{"compound": "YZr3O", "space_group": "Pm-3m", "method": "r2SCAN", "bulk elastic modulus [GPa]": 106}
{"compound": "KTlSbF5", "space_group": "Cmcm", "method": "r2SCAN", "ΔH_f [eV per atom]": -2.55}
{"compound": "(021)-oriented CaLa8Sc7O24 surface", "space_group": "P-1", "method": "PBEsol", "work function Φ [eV]": 5.84}
{"compound": "Hf3Ni2Si3", "space_group": "Cmcm", "system": "(010) surface, no spin", "method": "r2SCAN", "surface energy [J/m²]": 2.11}
{"compound": "CaLa5Sn3", "space_group": "P63/mcm", "method": "r2SCAN", "ΔH_f [eV per atom]": -0.73}
{"compound": "HgGa4Sb4Te", "space_group": "R3m", "system": "(11-20) surface", "method": "r2SCAN", "surface energy [J/m²]": 0.45}
{"compound": "TiMnPt2", "space_group": "P4/mmm", "method": "r2SCAN", "total magnetic moment per atom [Bohr magnetons per atom]": 0.73}
{"compound": "MnCo2Ga4", "space_group": "P4/mmm", "system": "neutral Mn vacancy, Mn-rich conditions", "method": "r2SCAN", "formation energy [eV]": 0.48}
{"compound": "(103)-oriented LaTa2Ir2 surface", "space_group": "I4/mmm", "method": "r2SCAN", "surface energy [J/m²]": 1.89}
{"compound": "Mg4VO5", "space_group": "C2/m", "method": "r2SCAN+U", "rigidity modulus [GPa]": 129, "modulus of elasticity in tension [GPa]": 310}
{"compound": "Y3Cu4W8AsO32", "space_group": "C2", "system": "treated as non-magnetic", "method": "HSE06", "computed VBM–CBM gap [eV]": 2.12}
{"compound": "(010)-oriented perovskite SrHfS3 surface", "space_group": "Pnma", "method": "r2SCAN", "surface energy [J/m²]": 0.69}
{"compound": "Li3Pd", "space_group": "Fm-3m", "method": "r2SCAN", "rigidity modulus [GPa]": 14, "modulus of elasticity in tension [GPa]": 38}
{"compound": "(001)-oriented SrPd3P2 surface", "space_group": "C2/m", "method": "RPBE", "DFT-RPBE adsorption energy E_ads of H [eV]": -0.15}
{"compound": "(100)-oriented FeB2 surface", "space_group": "Pnma", "method": "the study of adsorption in HSE06 (starting from r2SCAN's structures)", "energy of oxygen adsorption with the Heyd–Scuseria–Ernzerhof (HSE06) functional [eV]": -0.48, "energy of sulfur adsorption with the Heyd–Scuseria–Ernzerhof (HSE06) functional [eV]": -1.89, "HSE06 adsorption energy difference ΔE_O* − ΔE_S* [eV]": 1.40}
{"compound": "ScZr6N8", "space_group": "Fm-3m", "method": "r2SCAN", "total magnetic moment per atom [Bohr magnetons per atom]": 0.00}
{"compound": "ordered Hg0.25Cd0.75S", "space_group": "P-43m", "method": "r2SCAN", "ε_∞ (r2SCAN)": 6.25}
{"compound": "Sm3Co2Ge3", "space_group": "Cmcm", "system": "(010) surface", "method": "r2SCAN", "work function Φ [eV]": 2.66}
{"compound": "InSiAs", "space_group": "Imm2", "system": "Ag at an interstitial site", "method": "a hydrogen-like model (on r2SCAN+rVV10's band mass)", "remark": "a hydrogen-like estimate", "position of the defect's donor level below E_CBM [eV]": 0.02, "energy separation between the deepest defect level and the nearest band edge [eV]": 0.02}
{"compound": "TaGe", "space_group": "P213", "method": "r2SCAN", "total magnetic moment per atom [Bohr magnetons per atom]": 0.00}
{"compound": "BiNb2O6", "space_group": "C2/m", "method": "r2SCAN", "cell volume per atom [Å³ per atom]": 14.2}
{"compound": "Sr23Ni24GaO72", "space_group": "P1", "method": "PBEsol", "remark": "the magnetic order is undecided", "maximum local magnetic moment [Bohr magnetons]": 0.50, "magnetic polarization J [T]": 0.01}
{"compound": "Ag2CdSiTe2Se2", "space_group": "C2", "method": "HSE06", "computed E_g (direct) [eV]": 1.57, "computed E_g^SOC [eV]": 1.41}
{"compound": "(11-3)-oriented Ho2MgTiO6 surface", "space_group": "P21/c", "method": "r2SCAN", "surface energy [J/m²]": 1.48}
{"compound": "HfGe7Si16S48", "space_group": "C2", "method": "r2SCANh", "ΔH_f [eV per atom]": -0.64}
{"compound": "CaYRuH6", "space_group": "F-43m", "method": "r2SCAN", "cell volume per atom [Å³ per atom]": 10.1}
{"compound": "BaTaO2N", "space_group": "P4/mmm", "method": "r2SCAN", "density [g cm⁻³]": 8.76, "ΔE vs. competing phases [meV atom⁻¹]": 76, "energy of cohesion [eV per atom]": 6.68}
{"compound": "La3Sc5O12", "space_group": "Ia-3d", "system": "vanadium replacing Sc", "method": "the study of a defect (r2SCAN, against HSE06's band edges)", "defect formation energy at mid-gap under the most favorable growth conditions [eV]": -1.69}
{"compound": "VMo2O6", "space_group": "P42/mnm", "method": "HSE06", "computed VBM–CBM gap [eV]": 0.29}
{"compound": "ThNiAl", "space_group": "P-62m", "method": "r2SCAN", "density [g cm⁻³]": 9.11, "ΔE vs. competing phases [meV atom⁻¹]": -56, "energy of cohesion [eV per atom]": 5.32, "total DOS at the Fermi energy [per eV per atom]": 0.37}
{"compound": "Cs4SrH6", "space_group": "R-3c", "system": "(21-31) surface", "method": "r2SCAN", "surface energy [J/m²]": 0.22}
{"compound": "Sc3ZrO", "space_group": "Cm", "system": "(110) surface", "method": "r2SCAN+rVV10", "surface energy [J/m²]": 1.66}